Calculated properties

## monoclinic Ga4B2N4AsP in No. 8
LDA results
remark: doubtful: it includes the strain energy of another functional's geometry
E_mix (ref. Ga2BN2P and Ga2BN2As, both Imm2): 1.549 meV/atom